DFT results

Compound, Space group, Case, Theory, Remark, Result
AuCu5Sn4Bi2, P3m1, "substitutional silver impurity at the bismuth site (next to 6 Cu), 1 in 6", HSE06, -, ΔE_sub 0.37 eV
VW3C4, Fmm2, -, RPA@PBEsol, doubtful: it includes the strain energy of another functional's geometry, formation energy -0.18 eV per atom
TaCuZn2, P4/mmm, "(110) facet, 5.9 Å film", r²SCAN, -, avg. NN distance r_NN 2.559 Å; distance between the top and bottom atomic planes of the slab 4.001 Å; shortest nearest-neighbor distance 2.476 Å
ZrPdSi, Pnma, "substitutional scandium impurity at the zirconium site, 1 in 8", HSE06, doubtful: it includes the strain energy of another functional's geometry, ΔE_sub 0.21 eV
MoAl4, Cm, -, GAM, -, DOS within ~0.4 eV of E_F 0.386 states/eV per atom
ordered In0.875Ga0.125Se, P3m1, -, r²SCANh, -, calculated largest gap near E_F 1.223 eV; calculated energy of the lowest unoccupied state relative to the highest occupied state 1.223 eV
BeCdSe2, Pmc21, "(010) facet, 13.9 Å film", SCAN+rVV10, doubtful: it includes the strain energy of another functional's geometry, γ_surf 0.54 J m⁻²
AgAu5Cu10, Immm, -, PET-MAD-S 1.6 (machine-learned potential), -, formation energy -0.01 eV per atom
RuNi4Si10, R-3m, -, r²SCAN, -, formation energy -0.35 eV per atom
Y2Ir3Zn, R-3m, "Rh substituting for Ir, 1 in 12", TM, doubtful: it includes the strain energy of another functional's geometry, ΔE_sub -0.06 eV
Sc3Pd2Zn, P4/mmm, "(110) facet, 7.0 Å film", HSE06, -, calculated energy gap 0.00 eV
BiSbSeTe2, -, atomically thin sheet, HSE06, doubtful, CBM depth below vacuum 4.41 eV
Heusler HfCu2Al, -, "substitutional zinc impurity at the copper site, 1 in 16", r²SCAN, -, DOS within ~0.4 eV of E_F 0.293 states/eV per atom
Ca3Ga2Ge2, Immm, "(010) facet, 11.1 Å film", LDA, -, work function Φ 3.51 eV
La2HfRh4Ge3, P-4m2, "neutral vacant rhodium site (site 1 of 3), 30-atom cell", r²SCAN, -, DOS within ~0.4 eV of E_F 0.570 states/eV per atom
HfTa2Nb2, -, "slab model of the (0001) surface, about 10 Å thick (on the ordered crystal's own axes)", LDA+SOC, -, work function Φ 4.28 eV